| compound | case | method | result |
|---|---|---|---|
| 2×1-reconstructed clean Si(001) surface at −1.5% biaxial in-plane strain | reaction SiH3CH3(g) → SiH2CH3* + H* (dissociative adsorption) at the two atoms of one dimer (bare Si and bare Si), cell cross-section 2.29 nm² parallel to the surface | r2SCAN+rVV10 | difference in zero-point energy between the transition state and the adsorbed state -0.02 eV; zero-point vibrational energy (ZPVE) correction to the TS energy, relative to the separated reactants 0.01 eV; zero-point energy correction to the adsorption energy before reaction 0.03 eV; difference in zero-point energy between the product and the separated reactants (product minus reactants) 0.04 eV |
| α-quartz SiO2(0001) with 9.7 F per nm² | etch step (*O)2SiF2 + ClF3(g) → (*O)SiF3 + *OClF2 (ClF3 breaking the Si-O back bond), simulation cell with a 1.44 nm² cross-section parallel to the surface | r2SCAN+rVV10 | ZPVE correction to the activation barrier from the adsorbed state 0.01 eV; ZPE correction to E_TS (referenced to separated reactants) 0.03 eV; zero-point correction to the adsorption energy before reaction 0.02 eV |